Compound & System & Theory & Smallest Re-Ru spacing around the Re solute [Å] & net Bader charge of the Re solute [e] & V$_{Vor}$(Re solute) [Å3] \\
\hline
Re in hcp Ru at the symmetric tilt grain boundary with boundary plane (10-11) and rotation axis [1-210] & energetically preferred site, 0.66 nm² of boundary area per solute atom & DFT-r2SCAN & 2.62 & 0.33 & 14.1 \\